Task: estimate the PBEsol ΔSCF on r2SCAN+rVV10 geometries result for a C atom (bonded to 3 H and C; one of 2 alike) of intact adsorbed Hf(MeCp)2Me(OMe) on hydroxylated m-ZrO2(-111) slab with 4.5 bridge-bonded OH per nm² of surface (coverage 0.75 per nm²) (remark: its lab check passed, but had no case like this).
Answer: binding energy E_b of the carbon 1s level with respect to the vacuum level of the surface without adsorbates (calibrated to one measured line) 289.73 eV